crystal & case & functional & remark & energy relative to 0.5 perovskite SrTiO3 + 0.75 rutile TiO2 [meV per formula unit] \\
\hline
perovskite (SrTiO3)_4 cell with Ti occupying 1 of the Sr positions and 1 more left vacant & energetically preferred among sampled configurations, mechanically free & HSE06 on r2SCAN+rVV10 geometries & not checked against measurements & 331.5 \\